Computed values

Crystal & Space group & System & Method & Remark & Result \\
\hline
gas-phase dissociative electron attachment e⁻ + GeCl2(NEtMe) → GeCl(NEtMe)⁻ + Cl & - & - & CCSD(T)//ωB97X-D3(BJ) & not checked against measurements & thermodynamic threshold (T = 0 K) 1.39 eV \\
bare germanium (001) surface with a 2×1 reconstruction & - & band of the antisymmetric Si-Cl stretch of Cl bonded to Si (mixed with the bend of GeH bonded to three Ge; 2 modes per cell) at the reacting site after the step SiH2Cl2(g) → SiHCl2* + H* (at the two atoms of one dimer (bare Ge and bare Ge)), 2.6 nm² per periodic cell & r²SCAN+rVV10 & the product may have lower forms & average length of the bonds undergoing the stretching vibration 2.055 Å; k$_{∥}$ (Cartesian, interatomic, along the bond) 14.5 eV/Å²; relative weight of the specified vibration in the band 50 % \\
PtAl2 & Fm-3m & Fe on Al's site, rich limits set by the pure elements or spontaneous vacancies, ignoring other compounds & RPBE on r²SCAN geometries & not checked against measurements & defect formation energy of dissolved Fe, Pt-rich chemical potentials, bulk Fe reference 0.31 eV; defect formation energy of dissolved Fe, Al-rich chemical potentials, bulk Fe reference 1.63 eV \\
Si vacancy near the interface of Al$_{2}$O$_{3}$ on the (0001) face of 4H-SiC & - & in 4H-SiC at 0.8 Å from interface 1, the Si-face (0001) side contacting Al$_{2}$O$_{3}$, (3C, 1O)-coordinated site & HSE06 & one site in one model; a metastable level; includes a wider rearrangement of the stack; a broken-symmetry spin state; this method missed its lab check & vertical (-1 → -2) level relative to the valence band maximum of 4H-SiC 2.20 eV; structural relaxation energy after vertical charging, q = -1 to q = -2 0.40 eV; vertical (-2 → -1) level relative to the valence band maximum of 4H-SiC 1.36 eV; structural relaxation energy after vertical charging, q = -2 to q = -1 0.45 eV; configuration coordinate displacement ΔQ for the -1/-2 transition 1.2 amu^½ Å \\
N$_{2}$O(ads) → N$_{2}$(ads) + O(ads) on Rh(111) at a Cl precoverage of 6.0 nm⁻² & - & slab cell with a surface area of 1.01 nm² & optB88-vdW//rev-vdW-DF2 & the same calculation in rev-vdW-DF2 missed its lab check on clean surfaces' barriers & E$_{TS}$ − E$_{IS}$, with the adsorbed reactant as initial state 0.44 eV; reverse activation energy relative to the separately adsorbed products 2.57 eV; E$_{TS}$ relative to the gas-phase reactant -0.14 eV; TS energy shift, covered minus clean surface, gas-referenced 0.34 eV \\
anatase TiO2 with 1 C for Ti in 16 formula units & - & stress-free, space group P1, the ideal anatase cell's axes a ≤ b & GGA-PBEsol & not checked against measurements; includes local shifts around the defects & site-averaged Ti polar displacement δ$_{a}$ 0.010 Å; mean polar off-centring of titanium along the b axis 0.010 Å; mean Ti polar displacement along the c axis 0.011 Å \\
rutile TiO2 with 1 Bi for Ti and 1 Ta for Ti in 16 formula units & - & lowest arrangement found, stress-free, space group P1 & r²SCAN+rVV10 & not checked against measurements; the rutile cell can't hold a distortion that may lower it & relative contribution of O orbitals to the VB edge 0.57; relative contribution of Bi orbitals to the VB edge 0.25; relative contribution of Ti orbitals to the VB edge 0.18; Ti contribution to the conduction band minimum 0.88; O contribution to the conduction band minimum 0.06; Ta contribution to the conduction band minimum 0.06 \\
bare Mo(110) & - & band of the Mo-N stretch of NH2 bonded to Mo and N (mixed with the skeletal bend at NH bonded to two Mo and N; antisymmetric Mo-N stretch of NH bonded to two Mo and N; one mode per cell) at the reacting site after the step N2H4 → NHNH2* + H* (N2H4 dissociates at a bond to H), 1.1 nm² cell & r²SCAN+rVV10 & the product may have lower forms & average length of the bonds undergoing the stretching vibration 2.274 Å; k$_{∥}$ (Cartesian, interatomic, along the bond) 5.1 eV/Å²; relative weight of the specified vibration in the band 29 % \\
Zn$_{2}$SnO$_{4}$ (zinc tin oxide) & P4$_{1}$22 & Pd interstitial (Pd$_\text{i}$), using elemental reference phases for the atomic chemical potentials & HSE06 & a lower state may be missing; a hybrid suits this metal reservoir poorly; not checked against measurements & formation energy E$_{f}$ of the defect with charge 0 for a Fermi level at the top of the valence band 3.87 eV \\
a-InGaZnO (In:Ga:Zn = 1:1:4) & - & O atom (bonded to 2 Ga and 1 Zn at 1.84 to 2.03 Å), melt-quench model no. 6, without defects & r²SCAN & such values missed their lab check; a learned potential made the glass & C_Q(¹⁷O) 5.77 MHz; electric field gradient asymmetry parameter 0.04 \\
zinc-blende ZnS & F-43m & Sn migration by the vacancy mechanism, path: the lowest for long-range travel, on Zn's site, paired with a vacancy of Zn, charge 0 & GGA-PBEsol & a rival form or path lies close; not checked against measurements & ΔV$_{m}$ (> 0 if the migration barrier rises under compression) 3.7 Å3; minimum ∂E$_{m}$/∂ε$_{biax}$ over orientations, (001) plane, tensile strain positive -42 meV/%; highest slope of migration energy vs. tensile biaxial strain in the (001) plane among hop orientations 40 meV/%; lowest (signed) strain coefficient of the migration energy among orientations, under uniaxial tension along [110] -22 meV/%; maximum strain derivative of the migration barrier over orientations, uniaxial stress along [110] (tensile strain positive) 41 meV/% \\
bilayer of GaSe-type Ga2SSe (S-Ga-Ga-Se from the bottom) on ZrS2 in AbC CaaC stacking & - & stacking notation starts at the bottom, capitals mark anions, common in-plane lattice imposed on the layers & HSE06-D3(BJ) on r²SCAN+rVV10 geometries & not checked against measurements & electrostatic potential of the top vacuum region relative to the bottom one 298.5 mV \\